Simulation summary

[DD-PBE0 on HSE06 geometries] zinc-blende BN, Si–vacancy defect pair (Si_B–V_N), charge -1, spin 1/2, about C1 symmetry, nucleus: B with 3 N at 1.54 to 1.56 Å and 1 Si at 2.14 Å, with the most spin: isotropic hyperfine parameter a for ¹¹B = 186 MHz, b(¹¹B) (A∥ = a + 2b) = 28.6 MHz, nuclear quadrupole coupling constant of ¹¹B = 0.44 MHz, N↑ − N↓ in the atom's Voronoi cell = 0.376 electrons